Computed values

compound  case  method  remark  energy of the heaped or upright form less the flat-lying form [eV]
4-atom Sb cluster on the bare, p(2×2)-reconstructed Si(100) surface with buckled dimers  unreacted with the surface  PBEsol  the same calculation in r2SCAN+rVV10 missed its lab check  0.71
2-atom Pt cluster on the bare TiC(100) surface  unreacted with the surface  r²SCAN+rVV10  this method missed its lab check  2.48
Mg_2 cluster on monolayer MoSe₂  unreacted with the surface  r²SCAN+rVV10  this method missed its lab check  0.35
cluster of 4 Fe atoms on the clean β-Si₃N₄(0001) surface  unreacted with the surface  HSE06+D3(BJ)//r²SCAN+rVV10  the same calculation in r2SCAN+rVV10 missed its lab check; an atom lies within the surface; the surface is metastable, as it has a lower form  0.52